{"compound": "KAuSe (010) surface", "space_group": "Cmcm", "system": "16.3-Å-thick slab", "method": "PBEsol", "surface energy per unit area [J/m²]": 0.20}
{"compound": "Mn3RhN", "space_group": "P-4m2", "system": "substitutional aluminum on the rhodium site, 1-in-8 replacement", "method": "PET-OMat-S (machine-learned potential)", "remark": "doubtful", "energy of substitution [eV]": -0.17}
{"compound": "WMoGe4", "space_group": "Cmmm", "system": "(010) surface, 12.3 Å film", "method": "LDA", "theoretical band gap [eV]": 0.00}
{"compound": "ordered W0.5Mo0.5Al5", "space_group": "P312", "system": "neutral aluminum vacancy (site 2 of 5), 36-atom supercell, elemental reference states", "method": "BEEF-vdW", "remark": "doubtful: it includes the strain energy of another functional's geometry", "formation enthalpy [eV]": 1.95}
{"compound": "Bi2In2Sb2Te9", "space_group": "C2/m", "method": "rVV10", "bulk modulus K [GPa]": 34}
{"compound": "MgCdSSe (010) surface", "space_group": "Pmc2_1", "system": "21.5-Å-thick slab", "method": "r2SCAN+D4", "surface energy per unit area [J/m²]": 0.48}
{"compound": "Li2O", "system": "(311) film, about 14 Å thick", "method": "HSEsol", "CBM depth below vacuum [eV]": 1.14}
{"compound": "Ag4CuAl3", "space_group": "P2/m", "method": "LDA", "DOS within ~0.2 eV of E_F [states/eV per atom]": 0.250}